Simulation summary

We ran evGW0@PBEsol on CsRbAuBi (space group Ama2) (same cell size and shape as CsKAuBi) and found that its computed E<sub>g</sub>^dir is 1.665 eV.